First-principles data

Within r²SCAN, TiVWCo9 in R3m, rhombohedral (ε_biax = -2.4% in the (11-20) plane) is found to have an a of 4.937 Å, a length of lattice vector c of 17.79 Å, a density ρ of 10.57 g/cm3, a mean nearest-neighbour distance of 2.403 Å, a min. W–1NN distance of 2.460 Å and a maximum distance from W to its first-shell neighbors of 2.549 Å.

In2Ga3Al2P7 in R3m, rhombohedral (-1.5% [1-100] uniaxial strain) was studied in r²SCAN, where its harmonic mean of the directional hole effective masses equals 0.329 m_e, its elastic strain energy equals 1.940 meV/atom and its σ (uniaxial, tension positive) equals -1.869 GPa.

Y2OS2 in P4/nmm (on the lattice of Bi2OS2) was studied in HISS, where its m_e* equals 0.41 m_e.

HfSc5Ru8In2 in P2/m, monoclinic was studied in N12 (remark: doubtful: the cell isn't fully relaxed), where its volume per atom equals 16.1 Å³/atom.

Au3NbTe4 in P-42m was studied in r²SCAN, where its volume per atom equals 28.8 Å³/atom.

IrIn2 in Fddd (-1.5% uniaxial strain along [100]) was studied in r²SCAN (remark: doubtful: the result may have an error that comes from the set-up or the analysis), where its maximum distance from In to its first-shell neighbors equals 3.155 Å.

Within HSE06+D3, carbon dioxide in Pbcn, orthorhombic is found to have a computed direct band gap of 8.351 eV.

C10H8Br2Fe in P21, monoclinic (under 1 GPa) was studied in HSE06+D3(BJ), where its computed VBM–CBM gap equals 4.82 eV.